Calculated properties

CaRu2BSi2 (P4/mmm) by LDA => calculated band gap 0.0 eV
YbTl3 (Pm-3m), (111) surface, 10.9 Å film by r2SCAN (remark: doubtful) => density of states within about 0.2 eV of the Fermi level 0.679 states/eV per atom
YTaCo4B4 (P4/mmm), neutral B vacancy (5-fold site), 40-atom cell by OFR2 => density of states within about 0.4 eV of the Fermi level 0.582 states/eV per atom
RuRhCo (I4mm), neutral Ru vacancy, 27-atom cell by r2SCAN => density of states within about 0.4 eV of the Fermi level 1.140 states/eV per atom, spin polarisation near the Fermi level -7.80 %, largest spin moment on one atom 2.079 μB
PoSbBr (P3m1) by LDA => shear modulus (Hill average) 18.78 GPa, Young's modulus (Hill average) 47.92 GPa, elastic constant C11 66.49 GPa, elastic constant C12 20.35 GPa, elastic constant C13 25.07 GPa, elastic constant C33 48.91 GPa
InAl2P2As, (100)-cut slab, slab thickness of about 8 Å, indexed in the ordered cell, As atoms nearest the surface replaced with N by r2SCAN => calculated smallest direct gap 0.804 eV
ScAlO3 (scandium aluminum oxide) (P21/m), (010)-oriented surface, 8.1 Å thick layer by HSE12s => calculated smallest direct gap 5.198 eV
Mg6IrPd2 intermetallic (P-3m1) by HSE06 => density of states within about 0.4 eV of the Fermi level 0.297 states/eV per atom